Simulation summary

We ran derived from a calculation of effective masses (r2SCAN on HSE06's structure, without spin-orbit coupling) on double perovskite barium indium niobate and found that its average effective mass m* of the heavier carrier relative to that of the lighter carrier, calculated with r²SCAN is 1.14.